We ran PBE0-D3(BJ)//ωB97X-D3(BJ) on the gas-phase dissociation C6F5 → C6F4 (SMILES Fc1c#cc(F)c(F)c1F) + F (parent molecule: pentafluorophenyl radical) (remark: not checked against measurements) and found that its bond dissociation energy at 0 K is 4.08 eV.

When the gas-phase dissociation Hf(CH2SiMe3)Cl3 → Hf(CH2SiMe3)Cl2 + Cl is calculated with ωB97M-V//ωB97X-D3(BJ) (remark: not checked against measurements), the bond dissociation energy at 0 K is 5.41 eV.